At the DFT-r2SCAN level, an ordered alloy formed by replacing 1 out of every 16 Ru atoms with Mg in Ru (P63/mmc, No. 194) (charge-neutral Ru15Mg cell with P-6m2 symmetry, under [0001] uniaxial tensile stress, remaining stresses zero) (remark: run without spin, though a magnetic state lies lower at the highest stress) shows a distance between the Ru-Ru neighbours that the load stretches most (at 0% tensile strain) of 2.654 Å, a distance between the Ru-Ru neighbours that the load stretches most (at 1% tensile strain) of 2.673 Å, a distance between the Ru-Ru neighbours that the load stretches most (at 2.5% tensile strain) of 2.703 Å, a distance between the Ru-Ru neighbours that the load stretches most (at 5% tensile strain) of 2.762 Å, a distance between the Ru-Ru neighbours that the load stretches most (at 7.5% tensile strain) of 2.852 Å and a distance between the Ru-Ru neighbours that the load stretches most (at 10% tensile strain) of 2.951 Å.